Calculated properties

Within r²SCAN, interstitial H near the SiO2/Si0.5Ge0.5(001) interface, with the Si0.5Ge0.5 strained to Si (on the a-SiO2 side, 0.6 Å from interface 1, bonds to Si: 2 at charge +1, 1 at charge -1) (remark: one site in one model; shallow levels aren't counted; its rebonding leaves an atom further out short of a bond) is found to have a stable charge across the gap of Si0.5Ge0.5 of -1 e.